Computed values

DFT-PBEsol gives HfO2 in space group Pca2₁ (No. 29) ((111) film at +3% biaxial strain, lowest unconstrained path found for polarization reversal in 32 formula units) (remark: not checked against measurements) an energy barrier to polarisation reversal, ΔEb of 26.5 meV per formula unit.
transition-state theory on HSE06-D3(BJ)//r2SCAN+rVV10 gives the reaction NH3(g) + CH3* → NH2* + CH4(g) (exchange with a surface group; the molecule's H atom bonds to the surface group's C atom, and the rest of the molecule stays on the surface) at a surface In atom on otherwise H-covered InN(0001) (H on three top atoms in four, a neighbouring In bears H, 1.30 nm² cell) (remark: not checked against measurements) a log10 r (r in s⁻¹ per free site), from the gas phase at 1 Torr and 550 °C of 2.9, a log10 r (r in s⁻¹ per free site), from the gas phase at 1 Torr and 700 °C of 2.8, a log10 of the rate constant in s⁻¹ from the adsorbed state at 400 °C of 2.5, a log10 of the rate constant in s⁻¹ from the adsorbed state at 550 °C of 4.3 and a log10 of the rate constant in s⁻¹ from the adsorbed state at 700 °C of 5.6.
r2SCAN+rVV10 predicts that trisilylamine adsorbed on amorphous SiO2 with 4.1 Si-CH3 per nm² (coverage 0.69 per nm², intact) (remark: one small patch, and a learned potential made the glass) has an E_def,surf of 0.01 eV, a molecular deformation energy on adsorption of 0.01 eV, an interaction energy (E_int) of the distorted fragments, adsorbate and surface of -0.57 eV and a ΔEc,nl on adsorption (nonlocal dispersion term) of -0.38 eV.
binary-encounter-Bethe (BEB) theory on Hartree-Fock orbitals with an ωB97M-V threshold gives gaseous PHMe (name: hydrido(methyl)phosphorus) (remark: not checked against measurements) an electron-impact TICS at 10 eV of 0.173 Å², an electron-impact TICS at 12 eV of 0.652 Å², an electron-impact TICS at 15 eV of 1.54 Å², an electron-impact TICS at 20 eV of 3.21 Å², an electron-impact TICS at 30 eV of 5.47 Å² and an electron-impact TICS at 50 eV of 7.03 Å².
r2SCAN ΔSCF predicts that an In atom (with a share of the trapped electrons; neighbours O at 2.16, 2.16, 2.32 and 2.52 Å; nearest metal Ga at 2.70 Å; 1.8 Å from the defect) at an O vacancy (charge 0; the missing O was bonded to 2 In and 1 Ga; nearest metals Ga at 1.6 Å, In at 1.8 Å, In at 2.4 Å, Ga at 3.4 Å and In at 3.6 Å) in amorphous InGaZnO4 of low density (4.75 g/cm³) (remark: not checked against measurements; a learned potential made the glass) has an In 3d core-level binding energy shift relative to the In average in the defect-free film of 0.14 eV.
HSE06-D3(BJ)//r2SCAN+rVV10 gives the reaction CH3(g) + H* → CH4(g) (abstraction by a radical) at a surface Si atom on H-covered 3C-SiC(001)-2×1 (1.52 nm² cell) (remark: r2SCAN+rVV10 missed its lab check on barriers) an activation energy from the adsorbed state of 0.17 eV, an apparent barrier referenced to separated reactants of 0.00 eV, an energy barrier of the reverse surface reaction, from adsorbed products of 1.10 eV and a maximum uphill energy along the full pathway through desorption, from any state to any later one of 0.17 eV.
r2SCAN ΔSCF on r2SCAN+rVV10 geometries predicts that a C atom (bonded to 3 H and N; one of 8 alike) of intact adsorbed Zr(NMe2)4 on adsorbate-free Ru(0001) (coverage 0.99 per nm²) (remark: not checked against measurements) has a C 1s binding energy shift relative to C bonded to 3 H and N in gas-phase Zr(NMe2)4, with the work function of the adsorbate-free surface added of -0.42 eV, an initial-state part of the C 1s shift (relative to C bonded to 3 H and N in gaseous Zr(NMe2)4, after adding the adsorbate-free surface's work function) of 1.99 eV and a final-state (screening) part of the C 1s shift (relative to C bonded to 3 H and N in gaseous Zr(NMe2)4, after adding the adsorbate-free surface's work function) of -2.41 eV.
r2SCAN+rVV10 gives the etch step (*Si)3Si• + HF(g) → (*Si)3SiF + H(g) (the dangling bond taking F from HF) on (111) surface of silicon with one H atop every top-layer Si atom (1.15 nm² cell) a ΔZPE of adsorption before reaction of 0.03 eV and a zero-point vibrational energy correction to the overall reaction energy, separated reactants to separated products of -0.18 eV.
DFT-HSE06 gives the N dopant at the O site of amorphous In-Ga-O with cation ratio In:Ga = 2:1 (at an O site originally bonded to Ga at 1.83 Å, In at 2.03 Å, In at 2.11 Å) (remark: a learned potential made the glass; not checked against measurements, and a related check on crystals missed; a single hole may be bound too weakly; one site in one model) an effective Hubbard correlation energy U of the defect of 0.09 eV.
PW6B95-D3(BJ)//ωB97X-D3(BJ) gives the gas-phase addition RuO4 + H2 → RuO2(OH)2 (remark: not checked against measurements) a ΔH_rxn at 298 K of -245.3 kJ/mol.
CCSD(T)//ωB97X-D3(BJ) gives the gas-phase DI channel e⁻ + TiH2Cl2 → 2e⁻ + TiHCl2⁺ + H (remark: not checked against measurements; some of this molecule's thresholds have a large triples correction; a ground state's spin is unsure) a thermodynamic energy threshold E_thr at 0 K of 10.89 eV.
vdW-DF2 gives Mo(NMe2)4 adsorbed on Mo(110), with half a layer of O in threefold hollows (2×1) (coverage 0.89 per nm², intact) (remark: not checked against measurements) an Ead (negative values indicate attraction to the surface) of -1.73 eV.
rev-vdW-DF2 predicts that the (111) face of iridium with one titanium atom incorporated substitutionally in its first atomic layer (remark: this method missed its lab check on pure metals) has a substitution energy of Ti for Ir relative to bulk Ti and bulk Ir of -2.46 eV and a ΔE_seg (this site minus the equivalent site at 4.4 Å depth) of 0.24 eV.
DFT-r2SCAN gives the asymmetric 45.0° grain boundary (4 -4 1)/(-1 -14 10) (Σ99) in L12 Al3Sc an excess volume per area, ΔV/A of 0.50 Å, a closest Al-Al approach of 2.51 Å, a shortest aluminum-scandium distance of 2.73 Å and a closest Sc-Sc approach of 3.05 Å.
ωB97M-V//r2SCAN+rVV10 predicts that atomic H adsorbed on amorphous Al2O3 with 7.2 F per nm² (coverage 0.90 per nm²) (remark: not checked against measurements; one small patch, and a learned potential made the glass; the surface is metastable, as it has a lower form) has an Ead (negative values indicate attraction to the surface) of -0.55 eV and an adsorption energy referenced to half a gas-phase H2 molecule of 1.81 eV.
harmonic transition-state theory on rev-vdW-DF2 predicts that the reaction Rh(EtCp)(cod)* → Rh(cyclo[C(CHCH3)CHCHCHCH])(cod)* + H* on Rh(111) precovered with 1.3 (EtCp) per nm² (1.57 nm² cell, cod: 1,5-cyclooctadiene) (remark: this method missed its lab check on clean surfaces' barriers; may be too fast, as any rise to the separated fragments isn't counted) has a log10(kf/s⁻¹) at 200 °C of 10.0, a log10(kf/s⁻¹) at 300 °C of 10.5 and a log10(kf/s⁻¹) at 400 °C of 10.9.
rev-vdW-DF2//r2SCAN+rVV10 gives the reaction SiH2(NEt2)2 → SiH(NEt2)2* + H* (SiH2(NEt2)2 = bis(diethylamino)silane) at a full inhibitor layer of aniline (bound by aniline → C6H6N* + ½ H2; 2.0 per nm²) on clean tungsten (110) surface (1.48 nm² cell) (remark: not checked against measurements) an E(adsorbed products) − E(separated reactants) of -2.14 eV.
r2SCAN + SOC predicts that C15 NaPt2 (Fd-3m) (r2SCAN structure) has a product of bulk resistivity and electron mean free path, ρ₀λ, for constant mean free path of 13.9 ×10⁻¹⁶ Ω m².
r2SCAN on HSE06 geometries predicts that an O–H defect pair (O_i–H_i) in monoclinic ZrO2 (charge 0, spin 1/2, about C1 symmetry, nucleus: Zr with 7 O at 2.04 to 2.30 Å, 2.22 Å from the atom with the most spin) (remark: this charge is never the stable one; the isotropic part lacks core polarization; in a test radical the isotropic part was over 25% off the all-electron value) has an anisotropic component (A∥ − A_iso)/2 of the ⁹¹Zr hyperfine tensor of 0.49 MHz.
HSE06 on r2SCAN geometries predicts that a Ga atom (bonded to 5 O; 3.79 Å from the defect) at interstitial H (charge -1; as H on metal; nearest metals Ga at 1.5 Å, In at 3.0 Å, In at 3.0 Å, Ga at 3.1 Å and Ga at 3.2 Å) in non-crystalline In-Ga oxide of metal composition In:Ga = 1:2 (remark: such values missed their lab check; a learned potential made the glass; usually not the lowest form at this charge; the sign means little, as η is near 1) has a nuclear quadrupole coupling constant C_Q of ⁷¹Ga of 15.7 MHz.
transition-state theory on r2SCAN+rVV10 gives the reaction [C4H9S]* + Hf(OtBu)4 → OtBu* + [C4H9S]Hf(OtBu)3* (Hf(OtBu)4 = tetrakis(tert-butoxo)hafnium) at a full inhibitor layer of butanethiol (bound by BuSH → C4H9S* + ½ H2; 6.1 per nm²), less one molecule per cell, on clean copper (111) surface (1.48 nm² cell, gas at 10 Pa) (remark: not checked against measurements; a higher saddle may lie on the way; a product has no bond to the surface, and might desorb; a surface atom is drawn up, over an unknown barrier; an inhibitor lifts off the surface, over an unknown barrier; an unconfirmed saddle; the product can fall back, so it assumes a further step that takes 1 s; the separated products may be too high; with estimated vibrations) a log₁₀ of the net reaction rate per surface site (s⁻¹) at 150 °C, side reactions ignored of -44.8, a log₁₀ of the net reaction rate per surface site (s⁻¹) at 250 °C, side reactions ignored of -39.8 and a log₁₀ of the net reaction rate per surface site (s⁻¹) at 350 °C, side reactions ignored of -36.4.
RPBE gives an ordered alloy with aluminum at a site fraction x = 1/8 on the gallium sublattice of GaN (P6_3mc, #186) (wurtzite structure, neutral Ga7AlN8 cell of symmetry P3m1) a mean a-axis lattice parameter in terms of the host cell of 3.232 Å and an average lattice parameter c referred to the host unit cell of 5.258 Å.